First-principles data

1. rhombohedral KUS2 [#166]: r2SCAN+rVV10 uranium 6d density of states at the Fermi energy per eV per uranium atom 0.084, uranium 5f density of states at the Fermi energy per eV per uranium atom 0.29, sulfur 3p density of states at the Fermi energy per eV per sulfur atom 0.027
2. ScPtP [P-62m]: r2SCAN scandium 3d density of states at the Fermi energy per eV per scandium atom 0.21, platinum 5d density of states at the Fermi energy per eV per platinum atom 0.074, phosphorus 3p density of states at the Fermi energy per eV per phosphorus atom 0.067